formula; symmetry; system; theory; remark; direction-averaged hole mass mh (harmonic mean) [mₑ]
SnPdAg2F8; #2; -; vdW-DF2; doubtful; 4.346
In3GaTe2Se2; Pm; -; r2SCAN+D4+SOC; -; 0.205
NaAgZnSnS4; I-4; -; PBEsol; doubtful; 0.476
RhTeBr; #12; 2D sheet, layer count 3; r2SCAN+D3(BJ); -; 1.747